First-principles data

Ti-Rh-Ag compound Ti3Rh2Ag (space group P4/mmm)
functional: PBEsol
spin polarisation of the electronic states near the Fermi level: 2.24 %
modulus of rigidity (Hill average): 43.98 GPa
VRH-averaged elastic modulus E: 121.1 GPa
elastic constant C11: 228.4 GPa
elastic constant C12: 109.9 GPa
elastic constant C13: 153.0 GPa

Mg2GeSe4 (space group I-42m)
functional: r2SCAN+SOC
remark: doubtful
reciprocal of the direction-averaged inverse hole effective mass: 0.625 m0